Computed values

Formula; Space group; Case; Theory; Remark; ΔE_sub [eV]
TaRh6Pt5; Cmmm; Au substituting for Pt (site 2 of 3), 1 in 15; hybrid DFT (HSE06); doubtful: it includes the strain energy of another functional's geometry; 1.1
tetragonal BaO₆Sc₂Sr₂; I4/mmm, #139; substitutional bismuth impurity at the strontium site (BiSr), sublattice concentration 1/6; DFT (r2SCAN); -; 5.6
cubic GaIr₂Ni; Fm-3m, #225; substitutional ruthenium impurity at the iridium site (RuIr), sublattice concentration 1/16; SCAN+rVV10; doubtful: it includes the strain energy of another functional's geometry; -0.3
ZrSi2; C2/c; Na substituting for Zr, 1 in 10; hybrid DFT (HSE06); -; 3.8
Ta5NbAs3P3; P3m1; S substituting for P (site 1 of 3), 1 in 9; DFT (r2SCAN); -; -0.1
hexagonal Hf₂S; P6₃/mmc, #194; substitutional antimony impurity at the hafnium site (SbHf), sublattice concentration 1/16; optPBE-vdW; doubtful: it includes the strain energy of another functional's geometry; 1.5
trigonal InMo₂O₈Rb; P-3m1, #164; substitutional sulfur impurity at the oxygen site (SO) (1-fold site), sublattice concentration 1/24; hybrid DFT (HSE06); doubtful: it includes the strain energy of another functional's geometry; 2.1
orthorhombic GeO₈TiZr₂; C222, #21; substitutional niobium impurity at the titanium site (NbTi), sublattice concentration 1/4; DFT (r2SCAN); -; 2.0
monoclinic CrCsP₂S₇; C2, #5; substitutional arsenic impurity at the sulfur site (AsS) (site 1 of 4), sublattice concentration 1/28; DFT (r2SCAN); -; 1.6
tetragonal Hf₂NiZr; P4/mmm, #123; substitutional palladium impurity at the nickel site (PdNi), sublattice concentration 1/8; DFT (PBEsol); -; -0.4
MgAl2O4; Cmcm; Ge substituting for Mg, 1 in 6; vdW-DF-cx; doubtful: it includes the strain energy of another functional's geometry; 5.0
trigonal Ge₂Nb; P3₂12, #153; substitutional zirconium impurity at the niobium site (ZrNb), sublattice concentration 1/9; DFT (r2SCAN); -; -0.6
rhombohedral BaGeRhSr; R3m, #160; substitutional calcium impurity at the strontium site (CaSr), sublattice concentration 1/7; hybrid DFT (HSE06); -; 0.0
cubic AlNi₂Sc; Fm-3m, #225; substitutional cobalt impurity at the nickel site (CoNi), sublattice concentration 1/16; hybrid DFT (HSE06); -; 0.8
rhombohedral In₃Pd₄; R-3, #148; substitutional silver impurity at the indium site (AgIn), sublattice concentration 1/12; PET-OMat-S (machine-learned potential); -; 0.5
V6RuCo; Pm-3; Ir substituting for Co, 1 in 4; MACE-MPA-0 (machine-learned potential); -; -1.2
orthorhombic Bi₃InS₆; Cmc2₁, #36; substitutional phosphorus impurity at the sulfur site (PS) (site 1 of 4), sublattice concentration 1/24; r²SCAN+D3(BJ); doubtful: it includes the strain energy of another functional's geometry; 2.2
monoclinic CsO₈P₂Ta; C2/m, #12; substitutional nitrogen impurity at the oxygen site (NO) (site 2 of 3), sublattice concentration 1/24; hybrid DFT (HSE06); doubtful: it includes the strain energy of another functional's geometry; 5.5
BaCoSi2; Pmmn; Y substituting for Ba, 1 in 8; DFT (r2SCAN); -; -0.2
Cu3Au-type Cu₃Pt; -; substitutional magnesium impurity at the platinum site (MgPt), sublattice concentration 1/8; hybrid DFT (HSE06); -; 0.1
tetragonal Pd₂Y₃Zn; P4/mmm, #123; substitutional cobalt impurity at the palladium site (CoPd), sublattice concentration 1/8; MACE-MPA-0 (machine-learned potential); -; 1.5
Sc2Ga3AlN6; C2/m; C substituting for N (next to 2 Al, 1 Ga and 3 Sc), 1 in 18; r²SCAN+SOC; -; 4.0
tetragonal NiRh₃Zn₄; P4/mmm, #123; substitutional gold impurity at the rhodium site (AuRh) (8-fold site), sublattice concentration 1/12; r²SCAN+SOC; -; -0.1
Ga3Al5P8; Amm2; Si substituting for Ga (site 2 of 2), 1 in 6; DFT (PBEsol); doubtful; 1.1
Cu3Au-type InPt₃; -; substitutional copper impurity at the indium site (CuIn), sublattice concentration 1/8; MACE-MPA-0 (machine-learned potential); -; 1.4
trigonal Ag₃In₄Sn; P3m1, #156; substitutional antimony impurity at the tin site (SbSn), sublattice concentration 1/4; mBEEF; doubtful: it includes the strain energy of another functional's geometry; 0.1
hexagonal BaO₉Si₄; P-6c2, #188; substitutional gallium impurity at the silicon site (GaSi) (6-fold site), sublattice concentration 1/8; vdW-DF-cx; -; 4.8
monoclinic MgSn₄Te₅; C2/m, #12; substitutional indium impurity at the tin site (InSn) (site 2 of 2), sublattice concentration 1/12; N12; doubtful: it includes the strain energy of another functional's geometry; 0.2
trigonal Al₂N₂TaTi₃; P3m1, #156; substitutional sulfur impurity at the nitrogen site (SN) (next to 3 Ta and 3 Ti), sublattice concentration 1/8; DFT (r2SCAN); -; 3.1
chalcopyrite As₂MgSi; -; substitutional indium impurity at the silicon site (InSi), sublattice concentration 1/16; PET-OMAD-S+D3(BJ) (machine-learned potential); -; 0.4
davemaoite (CaO₃Si); Pm-3m, #221; substitutional beryllium impurity at the silicon site (BeSi), sublattice concentration 1/7; PET-OMat-S (machine-learned potential); -; 4.0
LaZn2Al2; I4/mmm; Ga substituting for Al, 1 in 10; DFT (r2SCAN); -; -0.1